Simulation summary

Calculations on HfMnAuRh in F-43m, No. 216 (on the lattice of HfMnRuRh) with r2SCAN yield a mean distance to the nearest neighbour of 2.717 Å and a mean distance from the Au site to its 8 nearest neighbours of 2.717 Å. With optB88-vdW, we obtain for Li₂PbGeTeS₂Se in Cm, No. 8 a highest zone-centre vibration of the computed cell of 354.0 cm⁻¹. Calculations on Ca₄Al₃GaO₁₀ in C2/m, No. 12 with HSE06 yield a formation energy of -2.93 eV/atom. Calculations on CdCo₂P₂ in I4/mmm, No. 139 with WC yield a density of states within about 0.2 eV of the Fermi level of 0.623 states/eV per atom. Calculations on SrZnGa₂Sn in Imm2, No. 44 with BLYP yield a density of states within about 0.2 eV of the Fermi level of 0.278 states/eV per atom. With HSE06, we obtain for ZnIn in P63/mmc a volume of 21.8 Å³/atom. With PBEsol, we obtain for AlGaSe5 in I-4 (at 0.5 GPa) a calculated band gap of 1.60 eV. Calculations on SnGeSi₄ in Imm2, No. 44 with r2SCAN (remark: without LO-TO splitting) yield a highest zone-center phonon frequency of 465 cm-1. With PET-MAD-S 1.6+D3(BJ) (machine-learned potential), we obtain for InGaSe₂ in P3m1, No. 156 (at 2 GPa) a lowest optical phonon at the zone centre (negative if imaginary) of 25.13 cm⁻¹. With r²SCAN+D3(BJ), we obtain for Ti₂Te₅Se in Pm, No. 6 a density of 6.497 g/cm³, a mean distance to the nearest neighbour of 2.730 Å, a lattice constant a of 5.746 Å, a lattice constant b of 3.705 Å, a lattice constant c of 9.911 Å and a β of the conventional cell of 100.2 °. With HSE06, we obtain for CaIr₂C₂ in Fddd, No. 70 a formation energy of 0.14 eV/atom. Calculations on Pt3GeSe4Te4 in Cm with r²SCAN-L (remark: doubtful: it includes the strain energy of another functional's geometry) yield a formation energy of -0.30 eV/atom.